{"compound": "triclinic Li₈Mn₂Pa₂O₁₁", "space_group": "P1, triclinic", "method": "r2SCAN+U", "mean Bader basin volume (Li) [Å³]": 3.1, "mean Bader basin volume (Mn) [Å³]": 10.2, "mean Bader basin volume (Pa) [Å³]": 15.8, "mean Bader basin volume (O) [Å³]": 15.9}
{"compound": "tetragonal Pd₄Ag₃Zn", "space_group": "I4/mmm, tetragonal", "method": "r2SCAN", "mean Bader basin volume (Pd) [Å³]": 16.6, "mean Bader basin volume (Ag) [Å³]": 15.5, "mean Bader basin volume (Zn) [Å³]": 11.8}
{"compound": "monoclinic Ca₃Ni₄Al₇", "space_group": "C2/m, monoclinic", "method": "r2SCAN", "mean Bader basin volume (Ca) [Å³]": 13.0, "mean Bader basin volume (Ni) [Å³]": 26.0, "mean Bader basin volume (Al) [Å³]": 13.8}
{"compound": "orthorhombic V₁₁Cr", "space_group": "Cmmm, orthorhombic", "method": "r2SCAN", "mean Bader basin volume (V) [Å³]": 13.1, "mean Bader basin volume (Cr) [Å³]": 15.0}
{"compound": "monoclinic Lu₂Mo₂C₃", "space_group": "C2/m, monoclinic", "method": "r2SCAN", "mean Bader basin volume (Lu) [Å³]": 13.7, "mean Bader basin volume (Mo) [Å³]": 15.9, "mean Bader basin volume (C) [Å³]": 12.9}
{"compound": "orthorhombic Mn₃Sn", "space_group": "Pmmn, orthorhombic", "method": "r2SCAN", "mean Bader basin volume (Mn) [Å³]": 14.1, "mean Bader basin volume (Sn) [Å³]": 22.5}
{"compound": "orthorhombic Sc₅Zr₃", "space_group": "Pmm2, orthorhombic", "method": "r2SCAN", "mean Bader basin volume (Sc) [Å³]": 19.8, "mean Bader basin volume (Zr) [Å³]": 30.4}
{"compound": "hexagonal LaPtCu", "space_group": "P6̄m2, hexagonal", "method": "r2SCAN", "mean Bader basin volume (La) [Å³]": 21.3, "mean Bader basin volume (Pt) [Å³]": 26.6, "mean Bader basin volume (Cu) [Å³]": 16.9}
{"compound": "orthorhombic ScCuGa₂", "space_group": "Pnma, orthorhombic", "method": "r2SCAN", "mean Bader basin volume (Sc) [Å³]": 11.6, "mean Bader basin volume (Cu) [Å³]": 15.6, "mean Bader basin volume (Ga) [Å³]": 18.2}
{"compound": "NiPt6Zn5", "space_group": "Immm", "method": "r2SCAN", "mean Bader basin volume (Ni) [Å³]": 10.3, "mean Bader basin volume (Pt) [Å³]": 17.9, "mean Bader basin volume (Zn) [Å³]": 10.0}
{"compound": "tetragonal Ba₂La₂Cu₂Fe₂O₁₁", "space_group": "P4mm, tetragonal", "method": "r2SCAN+U", "mean Bader basin volume (Ba) [Å³]": 21.8, "mean Bader basin volume (La) [Å³]": 17.8, "mean Bader basin volume (Cu) [Å³]": 9.2, "mean Bader basin volume (Fe) [Å³]": 7.7, "mean Bader basin volume (O) [Å³]": 11.9}
{"compound": "La6CoRu2", "space_group": "P21/c", "method": "r2SCAN", "mean Bader basin volume (La) [Å³]": 29.3, "mean Bader basin volume (Co) [Å³]": 23.7, "mean Bader basin volume (Ru) [Å³]": 32.5}
{"compound": "Ir5Zn2GeB2", "space_group": "P4/mbm", "method": "r2SCAN", "mean Bader basin volume (Ir) [Å³]": 16.7, "mean Bader basin volume (Zn) [Å³]": 10.2, "mean Bader basin volume (Ge) [Å³]": 10.9, "mean Bader basin volume (B) [Å³]": 6.0}
{"compound": "cotunnite-type CaH₂", "space_group": "Pnma, orthorhombic", "method": "r2SCAN", "mean Bader basin volume (Ca) [Å³]": 13.3, "mean Bader basin volume (H) [Å³]": 11.1}
{"compound": "cubic MgPdCuAg", "space_group": "F4̄3m, cubic", "method": "r2SCAN", "mean Bader basin volume (Mg) [Å³]": 5.4, "mean Bader basin volume (Pd) [Å³]": 21.4, "mean Bader basin volume (Cu) [Å³]": 13.4, "mean Bader basin volume (Ag) [Å³]": 19.9}
{"compound": "alpha-NaSbS₂", "method": "r2SCAN", "mean Bader basin volume (Na) [Å³]": 9.7, "mean Bader basin volume (Sb) [Å³]": 23.6, "mean Bader basin volume (S) [Å³]": 32.1}
{"compound": "tetragonal Ca₂HfIr₄Ge₃", "space_group": "P4̄m2, tetragonal", "method": "r2SCAN", "mean Bader basin volume (Ca) [Å³]": 13.2, "mean Bader basin volume (Hf) [Å³]": 14.1, "mean Bader basin volume (Ir) [Å³]": 24.5, "mean Bader basin volume (Ge) [Å³]": 16.2}
{"compound": "orthorhombic Pd₈AuGe₂", "space_group": "Immm, orthorhombic", "method": "r2SCAN", "mean Bader basin volume (Pd) [Å³]": 15.8, "mean Bader basin volume (Au) [Å³]": 17.3, "mean Bader basin volume (Ge) [Å³]": 12.8}
{"compound": "tetragonal La₂MnPd₃As₄", "space_group": "P4̄m2, tetragonal", "method": "r2SCAN", "mean Bader basin volume (La) [Å³]": 22.0, "mean Bader basin volume (Mn) [Å³]": 13.8, "mean Bader basin volume (Pd) [Å³]": 19.1, "mean Bader basin volume (As) [Å³]": 20.9}
{"compound": "monoclinic C₁₁H₁₀BrNO₂", "space_group": "P2₁, monoclinic", "method": "r2SCAN+rVV10", "mean Bader basin volume (C) [Å³]": 9.1, "mean Bader basin volume (H) [Å³]": 6.2, "mean Bader basin volume (O) [Å³]": 18.4, "mean Bader basin volume (N) [Å³]": 11.1, "mean Bader basin volume (Br) [Å³]": 35.6}
{"compound": "cubic CoNiCuGe", "space_group": "F4̄3m, cubic", "method": "r2SCAN", "mean Bader basin volume (Co) [Å³]": 10.8, "mean Bader basin volume (Ni) [Å³]": 11.1, "mean Bader basin volume (Cu) [Å³]": 10.6, "mean Bader basin volume (Ge) [Å³]": 13.2}
{"compound": "tetragonal ScZr₄", "space_group": "I4/m, tetragonal", "method": "r2SCAN", "mean Bader basin volume (Sc) [Å³]": 13.7, "mean Bader basin volume (Zr) [Å³]": 25.8}
{"compound": "hexagonal Y₃NiIr₂Al₃", "space_group": "P6̄2m, hexagonal", "method": "r2SCAN", "mean Bader basin volume (Y) [Å³]": 14.6, "mean Bader basin volume (Ni) [Å³]": 26.1, "mean Bader basin volume (Ir) [Å³]": 31.6, "mean Bader basin volume (Al) [Å³]": 11.4}
{"compound": "cubic MgTiRhPt", "space_group": "F4̄3m, cubic", "method": "r2SCAN", "mean Bader basin volume (Mg) [Å³]": 4.9, "mean Bader basin volume (Ti) [Å³]": 9.4, "mean Bader basin volume (Rh) [Å³]": 21.0, "mean Bader basin volume (Pt) [Å³]": 24.8}
{"compound": "monoclinic UTe₂Br", "space_group": "C2/m, monoclinic", "method": "r2SCAN+rVV10", "mean Bader basin volume (U) [Å³]": 21.1, "mean Bader basin volume (Te) [Å³]": 37.6, "mean Bader basin volume (Br) [Å³]": 34.2}
{"compound": "NdScSi", "space_group": "I4/mmm", "method": "r2SCAN", "mean Bader basin volume (Nd) [Å³]": 23.9, "mean Bader basin volume (Sc) [Å³]": 15.0, "mean Bader basin volume (Si) [Å³]": 33.9}
{"compound": "β-CuI", "space_group": "P3̄m1, trigonal", "method": "r2SCAN+rVV10", "mean Bader basin volume (Cu) [Å³]": 14.4, "mean Bader basin volume (I) [Å³]": 38.0}
{"compound": "triclinic C₃₀H₃₀HgN₄", "space_group": "P1̄, triclinic", "method": "r2SCAN+rVV10", "mean Bader basin volume (N) [Å³]": 13.1, "mean Bader basin volume (H) [Å³]": 6.7, "mean Bader basin volume (Hg) [Å³]": 25.9, "mean Bader basin volume (C) [Å³]": 10.3}
{"compound": "CaTiN2", "space_group": "R-3m", "method": "r2SCAN", "mean Bader basin volume (Ca) [Å³]": 11.0, "mean Bader basin volume (Ti) [Å³]": 7.7, "mean Bader basin volume (N) [Å³]": 13.7}
{"compound": "monoclinic Cs₂KTl₃Cl₆", "space_group": "C2/m, monoclinic", "method": "r2SCAN+rVV10", "mean Bader basin volume (Cs) [Å³]": 36.2, "mean Bader basin volume (K) [Å³]": 21.9, "mean Bader basin volume (Tl) [Å³]": 32.4, "mean Bader basin volume (Cl) [Å³]": 35.0}
{"compound": "tetragonal HfTiMoO₆", "space_group": "P4₂nm, tetragonal", "method": "r2SCAN+U", "mean Bader basin volume (Hf) [Å³]": 9.9, "mean Bader basin volume (Ti) [Å³]": 6.9, "mean Bader basin volume (Mo) [Å³]": 10.6, "mean Bader basin volume (O) [Å³]": 12.7}
{"compound": "monoclinic Ti₅O", "space_group": "C2/c, monoclinic", "method": "r2SCAN", "mean Bader basin volume (Ti) [Å³]": 15.9, "mean Bader basin volume (O) [Å³]": 9.5}